gaseous NbI2, name: niobium diiodide / B2GP-PLYP-D3(BJ)//ωB97X-D3(BJ) (remark: not checked against measurements; probably a little low, as the bonds to iodine come out too short) / vertical electron affinity (VEA): 1.66 eV / VDE of the anion: 1.97 eV
gaseous Cu(OMe)2, name: dimethoxocopper / r²SCAN-D4//ωB97X-D3(BJ) (remark: not checked against measurements; the double hybrid and the other functionals disagree) / vertical electron affinity (VEA): 1.78 eV / EA_ad: 2.05 eV / VDE of the anion: 2.51 eV
gaseous MoI, name: molybdenum monoiodide / r²SCAN-D4//ωB97X-D3(BJ) (remark: not checked against measurements; probably a little low, as the bonds to iodine come out too short) / vertical electron affinity (VEA): 1.25 eV / VDE of the anion: 1.53 eV
gaseous MoO2, name: molybdenum dioxide / B2GP-PLYP-D3(BJ)//ωB97X-D3(BJ) (remark: not checked against measurements) / vertical electron affinity (VEA): 1.55 eV / EA_ad: 1.87 eV / VDE of the anion: 2.09 eV
gaseous CoH(CO)3, name: tricarbonylhydridocobalt / B2GP-PLYP-D3(BJ)//ωB97X-D3(BJ) (remark: not checked against measurements; spin-contaminated) / vertical electron affinity (VEA): 0.71 eV
gaseous TaI2, name: tantalum diiodide / ωB97M-V//ωB97X-D3(BJ) (remark: not checked against measurements; a ground state's spin is unsure; probably a little low, as the bonds to iodine come out too short) / vertical electron affinity (VEA): 1.95 eV / VDE of the anion: 2.05 eV
gaseous TiOBr, name: bromooxotitanium / ωB97M-V//ωB97X-D3(BJ) (remark: not checked against measurements) / vertical electron affinity (VEA): 1.34 eV / EA_ad: 1.47 eV / VDE of the anion: 1.57 eV
gaseous BHCl, name: chlorohydridoboron / CCSD(T)//ωB97X-D3(BJ) (remark: not checked against measurements; spin-contaminated) / vertical electron affinity (VEA): 0.17 eV
gaseous CoI, name: cobalt monoiodide / ωB97M-V//ωB97X-D3(BJ) (remark: not checked against measurements; probably a little low, as the bonds to iodine come out too short) / vertical electron affinity (VEA): 1.33 eV
gaseous Pt(PF3), name: (trifluorophosphine)platinum / ωB97M-V//ωB97X-D3(BJ) (remark: not checked against measurements) / vertical electron affinity (VEA): 0.98 eV / EA_ad: 1.19 eV / VDE of the anion: 1.34 eV
gaseous CFClBrI, name: bromochlorofluoroiodomethane / PBE0-D3(BJ)//ωB97X-D3(BJ) (remark: not checked against measurements) / vertical electron affinity (VEA): 0.72 eV / EA_ad: 1.75 eV / VDE of the anion: 2.78 eV
gaseous Co(NH2)2, name: diamidocobalt / PBE0-D3(BJ)//ωB97X-D3(BJ) (remark: not checked against measurements; not a one-electron transition, so may not be a spectrum's first strong band) / vertical electron affinity (VEA): 0.72 eV
gaseous MnCl(CO), name: carbonylchloromanganese / ωB97M-V//ωB97X-D3(BJ) (remark: not checked against measurements; spin-contaminated) / vertical electron affinity (VEA): 1.20 eV
gaseous As2, name: diarsenic / ωB97M-V//ωB97X-D3(BJ) (remark: not checked against measurements) / vertical electron affinity (VEA): 0.74 eV / EA_ad: 0.88 eV / VDE of the anion: 0.98 eV
gaseous NiCl2(PH3), name: dichloro(phosphine)nickel / B2GP-PLYP-D3(BJ)//ωB97X-D3(BJ) (remark: not checked against measurements) / vertical electron affinity (VEA): 2.79 eV / EA_ad: 3.06 eV / VDE of the anion: 3.37 eV
gaseous CuF(vtms), name: fluoro(vinyltrimethylsilane)copper / r²SCAN-D4//ωB97X-D3(BJ) (remark: not checked against measurements) / vertical electron affinity (VEA): 0.16 eV / EA_ad: 0.61 eV / VDE of the anion: 1.04 eV
gaseous GeBrI, name: bromoiodogermylene / B2GP-PLYP-D3(BJ)//ωB97X-D3(BJ) (remark: not checked against measurements; probably a little low, as the bonds to iodine come out too short) / vertical electron affinity (VEA): 1.45 eV / VDE of the anion: 1.83 eV
gaseous RuI2(CO)3, name: tricarbonyldiiodoruthenium / PBE0-D3(BJ)//ωB97X-D3(BJ) (remark: not checked against measurements; probably a little low, as the bonds to iodine come out too short) / vertical electron affinity (VEA): 2.54 eV / VDE of the anion: 3.13 eV
gaseous CrF3, name: chromium trifluoride / CCSD(T)//ωB97X-D3(BJ) (remark: not checked against measurements) / vertical electron affinity (VEA): 1.37 eV / EA_ad: 2.41 eV / VDE of the anion: 3.62 eV
gaseous SiFClI2, name: chlorofluorodiiodosilane / ωB97M-V//ωB97X-D3(BJ) (remark: not checked against measurements) / vertical electron affinity (VEA): 0.03 eV / EA_ad: 1.45 eV / VDE of the anion: 2.75 eV
gaseous NbI, name: niobium monoiodide / ωB97M-V//ωB97X-D3(BJ) (remark: not checked against measurements; probably a little low, as the bonds to iodine come out too short) / vertical electron affinity (VEA): 1.09 eV
gaseous BF2(OH2), name: aquadifluoroboron / CCSD(T)//ωB97X-D3(BJ) (remark: not checked against measurements; spin-contaminated) / vertical electron affinity (VEA): 0.23 eV
gaseous GeH2I, name: iodogermyl radical / r²SCAN-D4//ωB97X-D3(BJ) (remark: not checked against measurements; probably a little low, as the bonds to iodine come out too short) / vertical electron affinity (VEA): 1.59 eV / VDE of the anion: 2.87 eV
gaseous CClBr3, name: tribromochloromethane / r²SCAN-D4//ωB97X-D3(BJ) (remark: not checked against measurements) / vertical electron affinity (VEA): 0.87 eV / EA_ad: 1.80 eV / VDE of the anion: 2.85 eV
gaseous ZnFI, name: fluoroiodozinc / ωB97M-V//ωB97X-D3(BJ) (remark: not checked against measurements; probably a little low, as the bonds to iodine come out too short) / vertical electron affinity (VEA): 0.29 eV / VDE of the anion: 2.25 eV
gaseous Ni(CO)2(py), name: dicarbonyl(pyridine)nickel / ωB97M-V//ωB97X-D3(BJ) (remark: not checked against measurements) / vertical electron affinity (VEA): 0.20 eV / EA_ad: 0.52 eV / VDE of the anion: 0.65 eV
gaseous CuCl(vtms), name: chloro(vinyltrimethylsilane)copper / r²SCAN-D4//ωB97X-D3(BJ) (remark: not checked against measurements) / vertical electron affinity (VEA): 0.32 eV / EA_ad: 0.80 eV / VDE of the anion: 1.14 eV
gaseous Ni(OH)(acac), name: (acetylacetonato)(hydroxo)nickel / PBE0-D3(BJ)//ωB97X-D3(BJ) (remark: not checked against measurements; the double hybrid and the other functionals disagree) / vertical electron affinity (VEA): 0.78 eV
gaseous SiHCl, name: chlorosilylene / CCSD(T)//ωB97X-D3(BJ) (remark: not checked against measurements) / vertical electron affinity (VEA): 0.96 eV / VDE of the anion: 1.27 eV
gaseous FeBr2(CO)4, name: dibromotetracarbonyliron / B2GP-PLYP-D3(BJ)//ωB97X-D3(BJ) (remark: not checked against measurements; spin-contaminated) / vertical electron affinity (VEA): 1.90 eV
gaseous AlFI2, name: fluorodiiodoaluminium / ωB97M-V//ωB97X-D3(BJ) (remark: not checked against measurements) / vertical electron affinity (VEA): 0.28 eV / EA_ad: 1.47 eV / VDE of the anion: 2.50 eV
gaseous LaI3, name: lanthanum triiodide / CCSD(T)//ωB97X-D3(BJ) (remark: not checked against measurements; probably a little low, as the bonds to iodine come out too short) / vertical electron affinity (VEA): 1.70 eV / VDE of the anion: 1.87 eV